First-principles data

Task: estimate the HSE06 on r2SCAN geometries result for an O atom (of a hydroxyl; neighbours Ga at 1.88 Å (which has 5 O), Ga at 1.88 Å (5 O); H at 0.977 Å; 0.98 Å from the defect) at interstitial H (charge -1; as a hydroxyl; nearest metals Ga at 2.4 Å, Ga at 2.4 Å, Ga at 2.5 Å, In at 2.6 Å and Ga at 3.1 Å) in a-In-Ga-O (cation ratio In:Ga = 1:2) (remark: such values missed their lab check; a learned potential made the glass; metals trap two of the electrons, and in HSE06 such forms are almost never as stable as charge +1; includes a lasting rearrangement of the glass).
Answer: ¹⁷O quadrupolar coupling constant C_Q 6.97 MHz and quadrupolar asymmetry 0.75

Q: What does LAK on r2SCAN geometries give for an O atom (of a hydroxyl; neighbours Zn at 2.00 Å (which has 3 O), In at 2.14 Å (5 O); H at 0.963 Å; 0.96 Å from the defect) at interstitial H (charge -1; as a hydroxyl; nearest metals Zn at 2.6 Å, In at 2.7 Å, Ga at 3.4 Å, Ga at 3.5 Å and Zn at 3.6 Å) in amorphous InGaZnO4 of low density (5.24 g/cm³) (remark: such values missed their lab check; a learned potential made the glass; metals trap two of the electrons, and in HSE06 such forms are almost never as stable as charge +1; includes a lasting rearrangement of the glass)?
A: The ¹⁷O quadrupolar coupling constant C_Q is -7.08 MHz and the quadrupolar asymmetry is 0.60.